Simulation summary

Crystal, Case, Functional, (ρλ)_ab [10⁻¹⁶ Ω m²], ρ0 × λ (∥ c) [10⁻¹⁶ Ω m²]
gamma AlTi, at 1.5 GPa, GGA-PBE, 8.252, 10.31